Calculated properties

B19 TiAu martensite; DFT-PBEsol; v_L (polycrystal) 4.227 km s⁻¹; polycrystalline shear wave velocity 2.079 km s⁻¹; θ_D from the mean sound velocity 274.4 K
Mn2SbVO6 [P2_1/c, No. 14]; DFT-PBEsol (remark: not the ground state); v_L (polycrystal) 6.936 km s⁻¹; polycrystalline shear wave velocity 3.509 km s⁻¹; θ_D from the mean sound velocity 532.1 K
Al4In2PSb5 [Aem2, No. 39]; MACE-MPA-0+D3(BJ) (machine-learned potential); v_L (polycrystal) 4.373 km s⁻¹; polycrystalline shear wave velocity 2.237 km s⁻¹; θ_D from the mean sound velocity 243.0 K
HfTi3Ni4Si4 [P-43m]; DFT-PBEsol; v_L (polycrystal) 6.839 km s⁻¹; polycrystalline shear wave velocity 3.912 km s⁻¹; θ_D from the mean sound velocity 531.8 K
HfZrMoIr [F-43m, No. 216]; MACE-MPA-0 (machine-learned potential); v_L (polycrystal) 5.245 km s⁻¹; polycrystalline shear wave velocity 2.842 km s⁻¹; θ_D from the mean sound velocity 361.8 K
NaNbRhIn [F-43m, No. 216]; hybrid DFT (HSE06); v_L (polycrystal) 5.052 km s⁻¹; polycrystalline shear wave velocity 2.609 km s⁻¹; θ_D from the mean sound velocity 339.1 K
Ti4MoWP4 [P4/m, No. 83]; DFT-PBEsol; v_L (polycrystal) 6.927 km s⁻¹; polycrystalline shear wave velocity 3.946 km s⁻¹; θ_D from the mean sound velocity 544.8 K
Hf3ZrZn2In5 [Pm, No. 6]; DFT-PBEsol; v_L (polycrystal) 4.251 km s⁻¹; polycrystalline shear wave velocity 2.424 km s⁻¹; θ_D from the mean sound velocity 295.5 K
B1 lead sulfide; DFT (r2SCAN); v_L (polycrystal) 3.679 km s⁻¹; polycrystalline shear wave velocity 2.080 km s⁻¹; θ_D from the mean sound velocity 230.6 K [measured: longitudinal speed of sound = 3450 m/s (300 K, ultrasonic pulse-echo), transverse speed of sound = 1900 m/s (300 K, ultrasonic pulse-echo), Debye temperature = 228 K]
Mg6Ga2N [Fm-3m]; PET-OMAD-S (machine-learned potential); v_L (polycrystal) 5.549 km s⁻¹; polycrystalline shear wave velocity 3.169 km s⁻¹; θ_D from the mean sound velocity 403.0 K
NbFeIrAl [F-43m, No. 216]; PET-OMat-S (machine-learned potential); v_L (polycrystal) 5.054 km s⁻¹; polycrystalline shear wave velocity 1.906 km s⁻¹; θ_D from the mean sound velocity 264.2 K
CoNi3Ag2Al6 [I4mm, No. 107]; DFT-PBEsol; v_L (polycrystal) 5.850 km s⁻¹; polycrystalline shear wave velocity 2.985 km s⁻¹; θ_D from the mean sound velocity 423.0 K